First-principles data

Calculations on Ca3O(CN2)2 (No. 164) with DFT-r2SCAN yield a dn_avg/dP of 4.07 10⁻³ per GPa, a highest AO figure of merit for longitudinal acoustic waves of 1.48 10⁻¹⁵ s³/kg and a maximum Brillouin figure of merit n⁷p²/(ρv) of 453.3 10⁻⁹ m² s/kg.